DFT results

GdTa2BeB5 (space group P63/mmc) was studied in PBEsol, at 300 K with vibrations, where its V(300 K) from PBEsol including phonons equals 10.21 Å3/atom. Cs5FeO4 (space group I-4) was studied in DFT (PBE), where its maximum local magnetic moment equals 3.35 Bohr magnetons, its μ_0M_s equals 0.00 T, its magnitude of the spin polarisation P at the Fermi energy equals 0.0 % and its FM stabilisation energy against the most favourable competing order equals -9 meV per magnetic atom. Within r²SCAN+U+rVV10, LiAgMnBr4 (space group P2/m) is found to have a cell volume per atom of 25 Å3/atom. Cs2Fe2Zn4As5 (space group I4/mmm) was studied in DFT (r2SCAN), where its ρ equals 5.45 g/cc, its decomposition energy ΔE_d (compound minus competing phases) equals 15 meV/atom, its atomization energy per atom equals 2.77 eV per atom and its density of states at the Fermi level equals 0.15 per eV per atom.